We ran DFT-LDA on an SnS-type monolayer of GeSe (at +2% strain along the zigzag axis with the other axis held, uniform polarization reversal at fixed lattice) (remark: not checked against measurements) and found that its transition barrier between opposite polarization states is 8.60 meV per 4-atom cell.